First-principles data

When Cu2SnSe2S (No. 36) is calculated with HSE06+D3, the formation enthalpy is -0.35 eV atom⁻¹. When Bi7PdSb24S48 (No. 1) is calculated with r2SCAN+rVV10, the formation enthalpy is -0.31 eV atom⁻¹. When Cu8Be15Ga8BTe32 (No. 81) is calculated with HSEsol, the formation enthalpy is -0.38 eV atom⁻¹. We ran r²SCAN on Hf2Be2Tl (No. 127) and found that its formation enthalpy is -0.17 eV atom⁻¹. When NbOBr2Cl (No. 113) is calculated with r2SCAN+rVV10, the formation enthalpy is -1.70 eV atom⁻¹. When Li2Fe(SO4)2 (P21/c) is calculated with r2SCAN+U, the formation enthalpy is -1.90 eV atom⁻¹. When Mg7Al8SnO8N8 (No. 1) is calculated with HSE06, the formation enthalpy is -1.94 eV atom⁻¹. When ordered SnTe0.8Se0.2 (No. 166) is calculated with vdW-DF-cx, the formation enthalpy is -0.31 eV atom⁻¹. When Bi2MgO6 (P42/mnm) is calculated with r²SCAN, the formation enthalpy is -1.39 eV atom⁻¹. When Ba3Sr4O7 (Immm) is calculated with r²SCAN, the formation enthalpy is -2.85 eV atom⁻¹. We ran HSEsol on SrHgS2 (R-3m) and found that its formation enthalpy is -1.26 eV atom⁻¹. We ran r²SCAN on YNiAl4Ge2 (R-3m) and found that its formation enthalpy is -0.56 eV atom⁻¹. When ordered AcHg0.5Cd0.5 (No. 225) is calculated with r²SCAN, the formation enthalpy is -0.45 eV atom⁻¹. We ran r2SCAN+rVV10 on CdZnTe2 (I-42d) and found that its formation enthalpy is -0.52 eV atom⁻¹. When In4As3Se (No. 221) is calculated with r2SCAN+rVV10, the formation enthalpy is -0.31 eV atom⁻¹. We ran r2SCAN+rVV10 on V3WTe7Se (R3m) and found that its formation enthalpy is -0.37 eV atom⁻¹. When Y4CS3 (No. 166) is calculated with r2SCAN+rVV10, the formation enthalpy is -1.94 eV atom⁻¹. When NiSn7Ge16O48 (No. 5) is calculated with HSEsol, the formation enthalpy is -1.65 eV atom⁻¹. When Sc8Ni7CuP8 (No. 6) (spin-restricted) is calculated with r²SCAN, the formation enthalpy is -1.24 eV atom⁻¹. When ScZr4N4 (No. 87) is calculated with r²SCAN, the formation enthalpy is -1.79 eV atom⁻¹. We ran r2SCAN+rVV10 on Sc5AsSe5 (C2/m) and found that its formation enthalpy is -1.91 eV atom⁻¹. We ran r²SCAN on Li3NiGa (No. 160) and found that its formation enthalpy is -0.19 eV atom⁻¹. We ran r2SCAN+U on CrNb8Mo7O32 (No. 69) and found that its formation enthalpy is -2.59 eV atom⁻¹. We ran r2SCAN+rVV10 on tin(II) oxide carbodiimide (Sn2O(CN2)) (No. 56) and found that its formation enthalpy is -0.44 eV atom⁻¹. When ScSbO4 (No. 65) is calculated with r²SCAN, the formation enthalpy is -2.55 eV atom⁻¹. We ran PBEsol on CaAcIn (No. 194) and found that its formation enthalpy is -0.41 eV atom⁻¹. When yttrium sesquibromide (Y2Br3) (No. 12) is calculated with vdW-DF3-opt2, the formation enthalpy is -1.58 eV atom⁻¹. We ran r²SCAN on Fe4CoAlB2 (No. 140) and found that its formation enthalpy is -0.12 eV atom⁻¹. We ran r²SCAN on La4Ir (No. 57) (spin-restricted) and found that its formation enthalpy is -0.40 eV atom⁻¹. We ran r2SCAN+U on K2FeF5 (No. 62) and found that its formation enthalpy is -2.92 eV atom⁻¹. When Mg3MoO6 (No. 148) is calculated with r2SCAN+rVV10, the formation enthalpy is -2.69 eV atom⁻¹. We ran HSE06 on KBi5Nb4O18 (No. 8) and found that its formation enthalpy is -2.04 eV atom⁻¹.